First-principles data

DFT-r2SCAN predicts that an O atom (bonded to 1 In, 1 Ga and 1 Zn; 3.94 Å from the defect) at an O vacancy (charge 0; the missing O was bonded to 1 In, 1 Ga and 1 Zn; nearest metals Ga at 1.4 Å, Zn at 1.5 Å, In at 2.8 Å, Ga at 3.3 Å and Zn at 3.5 Å) in amorphous In-Ga-Zn oxide (In:Ga:Zn = 1:1:4) (remark: not checked against measurements; a learned potential made the glass; with the core hole its sign may differ) has an initial-state O 1s binding-energy shift (relative to its element's mean in the defect-free film) of -0.20 eV and an initial-state O 1s binding-energy shift (relative to the same atom without the defect) of -0.17 eV. DFT-r2SCAN gives an O atom (bonded to 1 In and 3 Zn; 3.70 Å from the defect) at interstitial H (charge +1; as a hydroxyl; nearest metals Zn at 2.4 Å, Zn at 2.6 Å, Zn at 2.6 Å, In at 2.7 Å and In at 2.8 Å) in a-InZnO (In:Zn = 1:2) (remark: not checked against measurements; a learned potential made the glass; without the cell's charged background, about 0.2 eV higher per unit of positive charge; with the core hole its sign may differ) an initial-state O 1s binding-energy shift (relative to its element's mean in the defect-free film) of 0.54 eV and an initial-state O 1s binding-energy shift (relative to the same atom without the defect) of 0.00 eV. DFT-r2SCAN predicts that an O atom (bonded to 2 In and 1 Zn; 3.03 Å from the defect) at an O vacancy (charge 0; the missing O was bonded to 2 In and 1 Ga; nearest metals In at 2.0 Å, In at 2.4 Å, Ga at 2.6 Å, Zn at 3.1 Å and In at 3.8 Å) in amorphous In-Ga-Zn oxide (In:Ga:Zn = 1:1:2) (remark: not checked against measurements; a learned potential made the glass; with the core hole its sign may differ) has an initial-state O 1s binding-energy shift (relative to its element's mean in the defect-free film) of -0.59 eV and an initial-state O 1s binding-energy shift (relative to the same atom without the defect) of -0.11 eV. DFT-r2SCAN predicts that an O atom (bonded to 3 Ga; 3.78 Å from the defect) at interstitial H (charge +1; as a hydroxyl; nearest metals Ga at 2.4 Å, Ga at 2.5 Å, Ga at 3.0 Å, Ga at 3.3 Å and Ga at 3.4 Å) in a-Ga2O3 (remark: not checked against measurements; a learned potential made the glass; without the cell's charged background, about 0.2 eV higher per unit of positive charge; with the core hole its sign may differ) has an initial-state O 1s binding-energy shift (relative to its element's mean in the defect-free film) of 0.18 eV and an initial-state O 1s binding-energy shift (relative to the same atom without the defect) of -0.04 eV. DFT-r2SCAN predicts that an O atom (bonded to 2 In and 1 Ga; 3.27 Å from the defect) at an O vacancy holding one H (charge +1; as H on metal; the missing O was bonded to 2 In and 1 Zn; nearest metals In at 2.0 Å, In at 2.2 Å, Zn at 2.6 Å, Ga at 3.4 Å and Ga at 3.6 Å) in a-InGaZnO4 (remark: not checked against measurements; a learned potential made the glass; includes a lasting rearrangement of the glass; without the cell's charged background, about 0.2 eV higher per unit of positive charge; with the core hole its sign may differ) has an initial-state O 1s binding-energy shift (relative to its element's mean in the defect-free film) of 0.09 eV and an initial-state O 1s binding-energy shift (relative to the same atom without the defect) of 0.02 eV. DFT-r2SCAN gives an O atom (bonded to 2 In and 2 Zn; 3.99 Å from the defect) at an O vacancy (charge 0; the missing O was bonded to 2 In and 1 Ga; nearest metals In at 1.7 Å, In at 1.9 Å, Ga at 2.3 Å, In at 3.3 Å and In at 3.7 Å) in amorphous In-Ga-Zn oxide (In:Ga:Zn = 3:1:2) (remark: not checked against measurements; a learned potential made the glass; it may ionize in a larger cell; with the core hole its sign may differ) an initial-state O 1s binding-energy shift (relative to its element's mean in the defect-free film) of -0.75 eV and an initial-state O 1s binding-energy shift (relative to the same atom without the defect) of -0.17 eV. DFT-r2SCAN gives an O atom (bonded to 2 In and 2 Zn; 2.96 Å from the defect) at interstitial H (charge -1; as a hydroxyl; nearest metals Zn at 2.2 Å, Zn at 2.4 Å, In at 2.6 Å, In at 2.6 Å and In at 2.7 Å) in a-InZnO (In:Zn = 1:1) (remark: not checked against measurements; a learned potential made the glass; metals trap two of the electrons, and in HSE06 such forms are almost never as stable as charge +1; includes a lasting rearrangement of the glass; without the cell's charged background, about 0.2 eV higher per unit of positive charge; with the core hole its sign may differ) an initial-state O 1s binding-energy shift (relative to its element's mean in the defect-free film) of -0.08 eV and an initial-state O 1s binding-energy shift (relative to the same atom without the defect) of -0.10 eV. DFT-r2SCAN predicts that an O atom (bonded to 1 In, 1 Ga and 1 Zn; 1.69 Å from the defect) at interstitial H (charge -1; as a hydroxyl; nearest metals Zn at 2.4 Å, In at 2.7 Å, Ga at 2.7 Å, Zn at 2.7 Å and In at 2.8 Å) in amorphous oxide with a metal composition of In:Ga:Zn = 1:3:2 (remark: not checked against measurements; a learned potential made the glass; metals trap two of the electrons, and in HSE06 such forms are almost never as stable as charge +1; includes a lasting rearrangement of the glass; without the cell's charged background, about 0.2 eV higher per unit of positive charge; with the core hole its sign may differ) has an initial-state O 1s binding-energy shift (relative to its element's mean in the defect-free film) of -0.08 eV and an initial-state O 1s binding-energy shift (relative to the same atom without the defect) of 0.13 eV. DFT-r2SCAN predicts that an O atom (bonded to 3 In and 1 Ga; 3.49 Å from the defect) at interstitial H (charge -1; as a hydroxyl; nearest metals In at 2.6 Å, Ga at 2.6 Å, Ga at 2.8 Å, In at 2.8 Å and In at 3.1 Å) in amorphous oxide with a metal composition of In:Ga:Zn = 10:1:1 (remark: not checked against measurements; a learned potential made the glass; it may ionize in a larger cell; metals trap two of the electrons, and in HSE06 such forms are almost never as stable as charge +1; includes a lasting rearrangement of the glass; without the cell's charged background, about 0.2 eV higher per unit of positive charge; with the core hole its sign may differ) has an initial-state O 1s binding-energy shift (relative to its element's mean in the defect-free film) of 0.16 eV and an initial-state O 1s binding-energy shift (relative to the same atom without the defect) of -0.01 eV. DFT-r2SCAN predicts that an O atom (bonded to 3 In and 1 Zn; 3.18 Å from the defect) at an O vacancy (charge +2; the missing O was bonded to 1 In and 3 Zn; nearest metals Zn at 2.0 Å, In at 2.3 Å, Zn at 2.4 Å, Zn at 2.5 Å and In at 3.6 Å) in amorphous In-Ga-Zn oxide (In:Ga:Zn = 5:1:6) (remark: not checked against measurements; a learned potential made the glass; without the cell's charged background, about 0.2 eV higher per unit of positive charge; with the core hole its sign may differ) has an initial-state O 1s binding-energy shift (relative to its element's mean in the defect-free film) of 0.49 eV and an initial-state O 1s binding-energy shift (relative to the same atom without the defect) of 0.09 eV. DFT-r2SCAN predicts that an O atom (bonded to 2 In and 2 Zn; 3.25 Å from the defect) at an O vacancy (charge 0; the missing O was bonded to 3 In and 1 Zn; nearest metals Zn at 1.6 Å, In at 2.0 Å, In at 2.2 Å, In at 2.4 Å and In at 3.6 Å) in amorphous oxide with a metal composition of In:Ga:Zn = 5:1:3 (remark: not checked against measurements; a learned potential made the glass; it may ionize in a larger cell; with the core hole its sign may differ) has an initial-state O 1s binding-energy shift (relative to its element's mean in the defect-free film) of 0.09 eV and an initial-state O 1s binding-energy shift (relative to the same atom without the defect) of -0.10 eV. DFT-r2SCAN predicts that an O atom (bonded to 2 Ga and 2 Zn; 3.30 Å from the defect) at an O vacancy (charge 0; the missing O was bonded to 1 Ga and 2 Zn; nearest metals Zn at 1.6 Å, Ga at 1.6 Å, Zn at 2.2 Å, Zn at 2.6 Å and Ga at 3.3 Å) in amorphous In-Ga-Zn oxide (In:Ga:Zn = 1:3:6) (remark: not checked against measurements; a learned potential made the glass; with the core hole its sign may differ) has an initial-state O 1s binding-energy shift (relative to its element's mean in the defect-free film) of 0.17 eV and an initial-state O 1s binding-energy shift (relative to the same atom without the defect) of 0.00 eV.